Computed values

The band of the symmetric N-C stretch of CH3 bonded to N (one mode per cell) at the reacting site after the step O-H* + SiMe2(NMe2)2 → O-SiMe2(NMe2)* + HNMe2 on hydroxylated (-111) surface of monoclinic HfO2 with 2.3 terminal OH/nm² and 2.3 bridging OH/nm² (1.3 nm² per periodic cell) was studied in DFT (PBEsol) (remark: the product may have lower forms), where its mean length of the stretching bonds equals 1.480 Å.